Calculated properties

According to r²SCAN+rVV10, Cs2LiAcCl6 [Fm-3m, No. 225] has a mass per unit volume of 3.79 g/cc, an energy relative to competing phases of 44 meV atom⁻¹ and a cohesive energy (E_coh) of 4.01 eV per atom.

At the r²SCAN level, Y2Ni2Si [Immm] shows a bulk modulus of 105 GPa.

At the r²SCAN+U level, Ac2NiMnO6 [Fm-3m] shows a net magnetization of 0.48 T and an energy gain of the FM state over the most stable alternative spin configuration of 48 meV per magnetic atom.

According to HSE, KZnP [P6_3/mmc, No. 194] has a calculated energy band gap of 1.69 eV.

At the r²SCAN+rVV10 level, LiLaBi2 [P4/nmm, No. 129] shows a V/N of 28.2 Å3/atom.

Experimentally, PbCu2SiS4 (α, trigonal) has a density of 5.0664 g/cm³ (calculated from X-ray cell). According to r²SCAN+rVV10, PbCu2SiS4 [P3_121, No. 152] has a mass per unit volume of 5.17 g/cc, an energy relative to competing phases of 14 meV atom⁻¹ and a cohesive energy (E_coh) of 4.14 eV per atom.

At the r²SCAN level, copper carbodiimide (CuCN2) [Cmcm, No. 63] shows a mass per unit volume of 3.94 g/cc, an energy relative to competing phases of 318 meV atom⁻¹, a cohesive energy (E_coh) of 4.95 eV per atom and a N(E_F) of 0.22 per eV per atom.

Experimentally, MnO (fcc, Fm-3m) has a Curie-Weiss temperature of -610 K. At the r²SCAN linear response level, wurtzite MnO [P63mc] shows a Weiss constant θ from linear-response J_ij of -1337 K.